{"compound": "NiCu2O3 (100)", "space_group": "Pmmn", "system": "outermost layer NiCu2O3, subsurface NiCu2O3", "method": "r2SCAN+U", "sphere-integrated magnetisation of the outermost copper atoms [μB]": 0.49, "sphere-integrated magnetisation of the outermost nickel atoms [μB]": 1.64}
{"compound": "dolerophanite (Cu2O5S)", "system": "(001) surface plane, outermost layer O, subsurface S", "method": "r²SCAN", "sphere-integrated magnetisation of the outermost copper atoms [μB]": 0.61}
{"compound": "ordered W0.5Mo0.5O2 (100)", "space_group": "P-1", "system": "outermost layer half a plane of Mo, subsurface O", "method": "r²SCAN", "sphere-integrated magnetisation of the outermost molybdenum atoms [μB]": 0.96}
{"compound": "NiCaH3BP2O10 (10-1)", "space_group": "C2/c", "system": "outermost layer O (out of 3 O), subsurface PO, H, 2 O (out of 3 O) and O", "method": "r2SCAN+U", "sphere-integrated magnetisation of the outermost nickel atoms [μB]": 1.69}